{"formula": "rhombohedral Li3TaMoN4", "sg": "No. 160", "xc": "r²SCAN", "volume [A^3/atom]": 9.6}
{"formula": "HfO2: polar orthorhombic HfO2 with 1 N added and 3 O removed, in charge state −1, structure 4487e0", "xc": "PBEsol", "net change in energy since the start [eV]": -0.03}
{"formula": "orthorhombic Sr(OH)2", "sg": "No. 62", "xc": "HSE06", "calculated Eg (direct) [eV]": 6.08}
{"formula": "rhombohedral Li2Ac3Rh7", "sg": "No. 160", "xc": "r²SCAN", "volume [A^3/atom]": 18.8}